DFT results

AlMo6S8 (space group P1) / PBEsol / magnetic moment: 0.00 μB/atom
KB₆ (potassium hexaboride) (space group Pm-3m) / r2SCAN / magnetic moment: 0.00 μB/atom
MgMn₂P₂ (space group P-3m1) / r2SCAN / magnetic moment: 0.00 μB/atom
BaAc₇Sb₅Te₂Se (space group R3m) / r2SCAN+rVV10 / magnetic moment: 0.00 μB/atom